First-principles data

| Formula | Space group | System | Method | Remark | Result |
|---|---|---|---|---|---|
| elemental tantalum (Ta) | Im-3m | slip by 1/2[1-11] on the (110) plane, under 3% tensile strain along the plane's normal, counting the work against that constant stress | RPBE on r2SCAN geometries | not checked against measurements | γ<sub>usf</sub> with in-plane atomic positions held fixed and relaxation along the plane normal 583 mJ/m² |
| CdSe | F-43m | slip by 1/2[1-10] on (110) | DFT-r2SCAN | not checked against measurements | γ<sub>usf</sub> with in-plane atomic positions held fixed and relaxation along the plane normal 608 mJ/m²; position of the unstable stacking fault as a fraction of the slip vector (normal relaxation only) 0.5; ideal shear strength (atoms relaxed only normal to the slip plane) 4.83 GPa |
| hafnium disilicide (HfSi<sub>2</sub>) | Cmcm | slip along [10-1] on the (010) plane, between atomic planes 1.55 Å apart, axes c < a < b | DFT-r2SCAN | not checked against measurements | γ<sub>usf</sub> with in-plane atomic positions held fixed and relaxation along the plane normal 1544 mJ/m²; position of the unstable stacking fault as a fraction of the slip vector (normal relaxation only) 0.25; ideal shear strength (atoms relaxed only normal to the slip plane) 19.92 GPa |
| gallium mononitride (GaN) | P6<sub>3</sub>mc | slip by 1/3[1-100] on the (0001) plane, in the glide set | DFT-r2SCAN | not checked against measurements | γ<sub>usf</sub> with in-plane atomic positions held fixed and relaxation along the plane normal 1913 mJ/m²; position of the unstable stacking fault as a fraction of the slip vector (normal relaxation only) 0.5; ideal shear strength (atoms relaxed only normal to the slip plane) 33.35 GPa; generalised stacking fault energy at complete slip, with relaxation restricted to the normal direction 52.4 mJ/m² |
| TiSi2 | P6222 | slip by 1/3[2-1-10] on (01-10), between atomic planes 0.66 Å apart | LDA on r2SCAN geometries | not checked against measurements | γ<sub>usf</sub> with in-plane atomic positions held fixed and relaxation along the plane normal 2332 mJ/m² |
| elemental ruthenium (Ru) | Fm-3m | slip by 1/6[11-2] on the (111) plane, under 2% tensile biaxial strain in the plane | DFT-r2SCAN | not checked against measurements | γ<sub>usf</sub> with in-plane atomic positions held fixed and relaxation along the plane normal 493 mJ/m²; position of the unstable stacking fault as a fraction of the slip vector (normal relaxation only) 0.45; ideal shear strength (atoms relaxed only normal to the slip plane) 10.79 GPa; generalised stacking fault energy at complete slip, with relaxation restricted to the normal direction -747 mJ/m² |
| cadmium monosulfide (CdS) | P6<sub>3</sub>mc | slip by 1/3[-12-10] on the (10-10) plane, between atomic planes 1.20 Å apart, between its closer planes | DFT-r2SCAN | not checked against measurements | γ<sub>usf</sub> with in-plane atomic positions held fixed and relaxation along the plane normal 983 mJ/m²; position of the unstable stacking fault as a fraction of the slip vector (normal relaxation only) 0.5; ideal shear strength (atoms relaxed only normal to the slip plane) 11.52 GPa |
| Ag<sub>3</sub>Sn | Pmmn | slip along [100] on the (010) plane, between atomic planes 2.40 Å apart, axes b < c < a | LDA on r2SCAN geometries | not checked against measurements | γ<sub>usf</sub> with in-plane atomic positions held fixed and relaxation along the plane normal 445 mJ/m² |
| zinc telluride (ZnTe) | F-43m | slip by 1/2[1-10] on the (111) plane, in the shuffle set, under 3% compressive strain along the plane's normal, counting the work against that constant stress | PBEsol on r2SCAN geometries | not checked against measurements | γ<sub>usf</sub> with in-plane atomic positions held fixed and relaxation along the plane normal 719 mJ/m² |
| AlAs | F-43m | slip by 1/2[1-10] on (110) | LDA on r2SCAN geometries | not checked against measurements | unstable stacking fault energy γ<sub>usf</sub> with in-plane relaxation also allowed 1269 mJ/m² |
| indium mononitride (InN) | P6<sub>3</sub>mc | slip along [0001] on the (10-10) plane, between atomic planes 2.05 Å apart | DFT-r2SCAN | not checked against measurements; a relaxation didn't converge; the crystal came apart on this path, so it's no barrier to slip | γ<sub>usf</sub> with in-plane atomic positions held fixed and relaxation along the plane normal 3242 mJ/m²; position of the unstable stacking fault as a fraction of the slip vector (normal relaxation only) 0.47; ideal shear strength (atoms relaxed only normal to the slip plane) 23.20 GPa |
| SnO2 | P42/mnm | slip by [110] on (001), between atomic planes 1.60 Å apart | HSE06 on r2SCAN geometries | not checked against measurements; a relaxation didn't converge; the crystal came apart on this path, so it's no barrier to slip | γ<sub>usf</sub> with in-plane atomic positions held fixed and relaxation along the plane normal 4744 mJ/m² |
| tantalum(IV) carbide (TaC) | Fm-3m | slip by 1/2[1-10] on the (110) plane, under 3% tensile strain along the plane's normal, counting the work against that constant stress | PBEsol on r2SCAN geometries | not checked against measurements | γ<sub>usf</sub> with in-plane atomic positions held fixed and relaxation along the plane normal 1056 mJ/m² |
| tungsten silicide (WSi<sub>2</sub>) | I4/mmm | slip by 1/2[1-11] on the (110) plane, between atomic planes 2.27 Å apart | RPBE on r2SCAN geometries | not checked against measurements | unstable stacking fault energy γ<sub>usf</sub> with in-plane relaxation also allowed 1907 mJ/m² |
| titanium (Ti) | P6<sub>3</sub>/mmc | slip by 1/3[1-100] on the (0001) plane, under 3% compressive strain along the plane's normal, counting the work against that constant stress | PBEsol on r2SCAN geometries | not checked against measurements | γ<sub>usf</sub> with in-plane atomic positions held fixed and relaxation along the plane normal 450 mJ/m²; generalised stacking fault energy at complete slip, with relaxation restricted to the normal direction 361 mJ/m² |
| BN | F-43m | slip by 1/6[11-2] on (111), in the glide set, under 3% compressive strain along the plane's normal, counting the work against that constant stress | HSE06 on r2SCAN geometries | not checked against measurements | γ<sub>usf</sub> with in-plane atomic positions held fixed and relaxation along the plane normal 3954 mJ/m²; generalised stacking fault energy at complete slip, with relaxation restricted to the normal direction 340 mJ/m² |
| osmium (Os) | P6<sub>3</sub>/mmc | slip by 1/3[2-1-10] on the (0001) plane | DFT-r2SCAN | not checked against measurements | γ<sub>usf</sub> with in-plane atomic positions held fixed and relaxation along the plane normal 2021 mJ/m²; position of the unstable stacking fault as a fraction of the slip vector (normal relaxation only) 0.5; ideal shear strength (atoms relaxed only normal to the slip plane) 30.23 GPa |
| ruthenium monoaluminide (RuAl) | Pm-3m | slip by 1/2[1-11] on the (110) plane, under 2% compressive biaxial strain in the plane | RPBE on r2SCAN geometries | not checked against measurements | unstable stacking fault energy γ<sub>usf</sub> with in-plane relaxation also allowed 884 mJ/m² |
| HfB2 | P6/mmm | slip by [0001] on (11-20), between atomic planes 1.57 Å apart | PBEsol on r2SCAN geometries | not checked against measurements | γ<sub>usf</sub> with in-plane atomic positions held fixed and relaxation along the plane normal 3761 mJ/m² |
| beryllium monoxide (BeO) | P6<sub>3</sub>mc | slip by 1/3[2-1-10] on the (0001) plane, in the shuffle set | HSE06 on r2SCAN geometries | not checked against measurements | γ<sub>usf</sub> with in-plane atomic positions held fixed and relaxation along the plane normal 2950 mJ/m² |
| indium monoarsenide (InAs) | P6<sub>3</sub>mc | slip by 1/3[2-1-10] on the (0001) plane, in the shuffle set | HSE06 on r2SCAN geometries | not checked against measurements; the cell has little or no gap | γ<sub>usf</sub> with in-plane atomic positions held fixed and relaxation along the plane normal 904 mJ/m² |
| metallic silver (Ag) | Fm-3m | slip by 1/2[1-10] on the (111) plane | LDA on r2SCAN geometries | not checked against measurements | γ<sub>usf</sub> with in-plane atomic positions held fixed and relaxation along the plane normal 396 mJ/m² |
| cobalt disilicide (CoSi<sub>2</sub>) | Fm-3m | slip by 1/2[1-10] on the (111) plane, between atomic planes 1.53 Å apart | PBEsol on r2SCAN geometries | not checked against measurements | unstable stacking fault energy γ<sub>usf</sub> with in-plane relaxation also allowed 1419 mJ/m² |
| gallium monophosphide (GaP) | F-43m | slip by 1/2[1-10] on the (110) plane | LDA on r2SCAN geometries | not checked against measurements | γ<sub>usf</sub> with in-plane atomic positions held fixed and relaxation along the plane normal 1800 mJ/m² |
| gallium(III) antimonide (GaSb) | F-43m | slip by 1/2[1-10] on the (111) plane, in the shuffle set | HSE06 on r2SCAN geometries | not checked against measurements; the cell has little or no gap | γ<sub>usf</sub> with in-plane atomic positions held fixed and relaxation along the plane normal 1098 mJ/m² |
| MgO | Fm-3m | slip by 1/2[1-10] on (110), under 2% compressive biaxial strain in the plane | DFT-r2SCAN | not checked against measurements | γ<sub>usf</sub> with in-plane atomic positions held fixed and relaxation along the plane normal 1263 mJ/m²; position of the unstable stacking fault as a fraction of the slip vector (normal relaxation only) 0.5; ideal shear strength (atoms relaxed only normal to the slip plane) 16.31 GPa |
| aluminium nitride (AlN) | P6<sub>3</sub>mc | slip by 1/3[1-100] on the (0001) plane, in the glide set, under 2% tensile biaxial strain in the plane | HSE06 on r2SCAN geometries | not checked against measurements | γ<sub>usf</sub> with in-plane atomic positions held fixed and relaxation along the plane normal 2282 mJ/m²; generalised stacking fault energy at complete slip, with relaxation restricted to the normal direction 297 mJ/m² |
| hafnium metal (Hf) | P6<sub>3</sub>/mmc | slip by 1/3[-12-10] on the (10-10) plane, under 2% tensile biaxial strain in the plane | PBEsol on r2SCAN geometries | not checked against measurements | unstable stacking fault energy γ<sub>usf</sub> with in-plane relaxation also allowed 432 mJ/m² |
| carborundum (SiC) | P6<sub>3</sub>mc | slip by 1/3[2-1-10] on the (0001) plane, 4H polytype, in the shuffle set, with 2×10²⁰ free electrons per cm³ | LDA on r2SCAN geometries | not checked against measurements | unstable stacking fault energy γ<sub>usf</sub> with in-plane relaxation also allowed 3643 mJ/m² |
| Au | Fm-3m | slip by 1/6[11-2] on (111), under 3% tensile strain along the plane's normal, counting the work against that constant stress | DFT-r2SCAN | not checked against measurements | γ<sub>usf</sub> with in-plane atomic positions held fixed and relaxation along the plane normal 33.7 mJ/m²; position of the unstable stacking fault as a fraction of the slip vector (normal relaxation only) 0.55; ideal shear strength (atoms relaxed only normal to the slip plane) 0.62 GPa; generalised stacking fault energy at complete slip, with relaxation restricted to the normal direction 12.7 mJ/m² |
| zinc monoselenide (ZnSe) | F-43m | slip by 1/2[1-10] on the (111) plane, in the shuffle set, under 3% compressive strain along the plane's normal, counting the work against that constant stress | DFT-r2SCAN | not checked against measurements | unstable stacking fault energy γ<sub>usf</sub> with in-plane relaxation also allowed 716 mJ/m²; fractional slip displacement at the energy maximum, with lateral as well as normal relaxation 0.5 |
| ZrSi2 | Cmcm | slip by [10-1] on (010), between atomic planes 1.54 Å apart, axes c < a < b | LDA on r2SCAN geometries | not checked against measurements | γ<sub>usf</sub> with in-plane atomic positions held fixed and relaxation along the plane normal 1756 mJ/m² |